formula & symmetry & system & method & remark & defect formation enthalpy ΔH_f [eV] \\
\hline
Cs3MnO3 & P1, #1 & neutral vacant oxygen site (site 3 of 3), 28-atom cell, from the pure elements & r²SCAN+rVV10 & doubtful: it includes the strain energy of another functional's geometry & 4.44 \\
Ti2Mo2S5Te3 & P3m1, #156 & neutral vacant sulfur site (site 3 of 5), 36-atom cell, from the pure elements & PET-OMat-S (machine-learned potential) & doubtful: it includes the strain energy of another functional's geometry & 1.10 \\
Ti2Ga & I4/mmm, #139 & neutral antisite titanium on the gallium sublattice, 27-atom cell, Ga-rich & OFR2 & doubtful: it includes the strain energy of another functional's geometry & 1.70 \\
RhPtPdSn & Pmmm & neutral Pt vacancy, 32-atom cell, from the pure elements & PET-OMat-S (machine-learned potential) & - & 1.13 \\
CaPtPdAl2 & P4/nmm, #129 & neutral vacant aluminum site (5-fold site), 30-atom cell, from the pure elements & SOGGA & doubtful: it includes the strain energy of another functional's geometry & 2.06 \\
rock-salt indium monoarsenide & Fm-3m, #225 & neutral vacant arsenic site, 32-atom cell, As-rich & r²SCAN+SOC & doubtful & -0.07 \\
CoPtNi6 & P-6m2, #187 & neutral vacant nickel site (site 2 of 2), 24-atom cell, from the pure elements & LDA & doubtful: it includes the strain energy of another functional's geometry & 2.06 \\
In6P3AsSb2 & Pm, #6 & neutral vacant indium site (site 4 of 6), 24-atom cell, from the pure elements & MACE-MPA-0+D3(BJ) (machine-learned potential) & - & 1.94 \\
ScRuGa & P-62m, #189 & neutral antisite ruthenium on the gallium sublattice (next to 3 Ru and 6 Sc), 27-atom cell, from the pure elements & r²SCAN+SOC & doubtful: it includes the strain energy of another functional's geometry & 1.62 \\
FeCo8S8 & Fm-3m, #225 & neutral vacant sulfur site (5-fold site), 34-atom cell, from the pure elements & MACE-MPA-0 (machine-learned potential) & - & 3.23 \\
Y2PdAg & P4/mmm, #123 & neutral antisite palladium on the yttrium sublattice, 32-atom cell, from the pure elements & r²SCAN & - & 0.27 \\
Ga2Al2BAs5 & R3m, #160 & neutral vacant gallium site (site 2 of 2), 40-atom cell, from the pure elements & optPBE-vdW & doubtful: it includes the strain energy of another functional's geometry & 2.24 \\
HfRh6Sb & P4/mmm, #123 & neutral carbon interstitial, 32-atom cell, from the pure elements & optB86b-vdW & doubtful: it includes the strain energy of another functional's geometry & -0.03 \\
LaThPt4Si4 & C2/m, #12 & neutral vacant silicon site (site 2 of 2), 30-atom cell, from the pure elements & HSE06 & doubtful: it includes the strain energy of another functional's geometry & 2.34 \\
YAl & Pm-3m & neutral Al vacancy, 32-atom cell, Al-rich & PBEsol & - & 1.36 \\
Cs2AsTe3 & P2_1/c, #14 & neutral cesium interstitial, 24-atom cell, from the pure elements & LDA & doubtful: it includes the strain energy of another functional's geometry & -1.13 \\
VNbW2O10 & P4mm, #99 & neutral antisite vanadium on the tungsten sublattice, 28-atom cell, from the pure elements & r²SCAN+D3(BJ) & doubtful: it includes the strain energy of another functional's geometry & -1.54 \\
CaPtAuAl2 & P4/nmm, #129 & neutral vacant aluminum site (5-fold site), 30-atom cell, from the pure elements & PET-OMat-S (machine-learned potential) & - & 1.28 \\
FePt3Ni12 & I4/mmm, #139 & neutral vacant platinum site (site 2 of 2), 32-atom cell, from the pure elements & r²SCAN & - & 2.06 \\
In3Al3N2As4 & P3m1, #156 & neutral vacant indium site (next to 3 N), 36-atom cell, from the pure elements & PET-OMAD-S (machine-learned potential) & - & 3.81 \\
FeWO4Cl & P4/nmm & neutral W vacancy, 28-atom cell, from the pure elements & r²SCAN+rVV10 & not the ground state & 14.81 \\
beta-Hg & I4/mmm & neutral Hg interstitial, 32-atom cell, from the pure elements & PET-MAD-S 1.6 (machine-learned potential) & - & 0.35 \\
Ca3CoMnO6 & R-3c, #167 & neutral vacant cobalt site, 44-atom cell, from the pure elements & LDA & doubtful: it includes the strain energy of another functional's geometry & 0.89 \\
CaCu4Si3 & P4/mmm, #123 & neutral vacant calcium site, 32-atom cell, from the pure elements & HSE06 & doubtful: it includes the strain energy of another functional's geometry & 3.93 \\